Computed values

Formula  Symmetry  Method  Result
Mg2HfO4  Fd-3m  r2SCAN meta-GGA  average on-site force constant of Mg 171 N/m; average on-site force constant of Hf 543 N/m; average on-site force constant of O 221 N/m
CrSnO(BO3)  Pnma  r²SCAN+U  average on-site force constant of Cr 390 N/m; average on-site force constant of Sn 159 N/m; average on-site force constant of B 598 N/m; average on-site force constant of O 313 N/m
yttrium silicide (YSi₃)  I4/mmm  r2SCAN meta-GGA  average on-site force constant of Y 107 N/m; average on-site force constant of Si 112 N/m
YMg₂Ni₉ intermetallic  R3̄m  r2SCAN meta-GGA  average on-site force constant of Y 117 N/m; average on-site force constant of Mg 81 N/m; average on-site force constant of Ni 147 N/m
Ca₃GeN₃  R3̄  r2SCAN meta-GGA  average on-site force constant of Ca 125 N/m; average on-site force constant of Ge 344 N/m; average on-site force constant of N 171 N/m
silver titanium telluride (Ag₄TiTe₄)  I4̄2m  r²SCAN+rVV10  average on-site force constant of Ag 61 N/m; average on-site force constant of Ti 154 N/m; average on-site force constant of Te 119 N/m
Ba2CaP2  P21/c  r²SCAN+rVV10  average on-site force constant of Ba 55 N/m; average on-site force constant of Ca 104 N/m; average on-site force constant of P 77 N/m
VMoO2  Pc  r²SCAN+U  average on-site force constant of V 271 N/m; average on-site force constant of Mo 150 N/m; average on-site force constant of O 207 N/m
magnesium cobalt chromium sulfide (Mg₂CoCr₃S₈)  R3̄m  r2SCAN meta-GGA  average on-site force constant of Mg 116 N/m; average on-site force constant of Co 210 N/m; average on-site force constant of Cr 199 N/m; average on-site force constant of S 153 N/m
BeTe  F-43m  r2SCAN meta-GGA  average on-site force constant of Be 105 N/m; average on-site force constant of Te 145 N/m
LaMnOTe₂  C2/m  r2SCAN meta-GGA  average on-site force constant of La 128 N/m; average on-site force constant of Mn 89 N/m; average on-site force constant of O 101 N/m; average on-site force constant of Te 76 N/m
bromine nitrate (NO₃Br)  P2₁2₁2₁  r²SCAN+rVV10  average on-site force constant of N 882 N/m; average on-site force constant of Br 119 N/m; average on-site force constant of O 378 N/m